formula	space group	theory	volume at room temperature from a machine-learned potential including vibrational effects [Å³ per atom]
PON	I4_1/a	a learned potential, at 300 K with vibrations, on a structure that the potential relaxed and DFT didn't	15.39
MgNi2Pb	Fm-3m	a learned potential, at 300 K with vibrations, on a structure that the potential relaxed and DFT didn't	15.31
TaNbN2	P-6m2	a learned potential, at 300 K with vibrations, on a structure that the potential relaxed and DFT didn't	10.69
GaBeBO4	R3	a learned potential, at 300 K with vibrations, on a structure that the potential relaxed and DFT didn't	8.92